Computed values

| Formula | Symmetry | Theory | Calculated E_g [eV] | experiment |
|---|---|---|---|---|
| Li2In3 | P4/m | DFT (r2SCAN) | 0.0 | - |
| Rh3Tl2Pb | P6/mmm | DFT (r2SCAN) | 0.0 | - |
| TlLuO2 (thallium lutetium oxide) | R-3m, No. 166 | r2SCAN+rVV10 | 1.4 | - |
| NaLa3SnS7 (sodium lanthanum tin sulfide) | P63, No. 173 | r2SCANh | 3.1 | - |
| KBaBiCl6 (potassium barium bismuth chloride) | P-31c, No. 163 | hybrid DFT (HSE06) | 4.9 | - |
| LaAc3Te6 (lanthanum actinium telluride) | R-3c, No. 167 | r2SCAN+rVV10 | 1.4 | - |
| BaSi2O2N2 | Pbcn, No. 60 | hybrid DFT (HSE06) | 4.5 | BaSi2O2N2 (phase not stated): band gap = 6.6 eV |
| ZnCoSe2 (zinc cobalt selenide) | R3m, No. 160 | hybrid DFT (HSE06) | 2.3 | - |
| MnCuP | Pnma | r2SCAN+rVV10 | 0.0 | - |
| Li5SrYbBi3 intermetallic | I4mm, No. 107 | r2SCAN+rVV10 | 0.2 | - |
| manganese(II,III) oxide (Mn3O4) | C2/c, No. 15 | r2SCAN+U | 1.0 | - |
| La2TeS3 | Pma2 | hybrid DFT (HSE06) | 0.0 | - |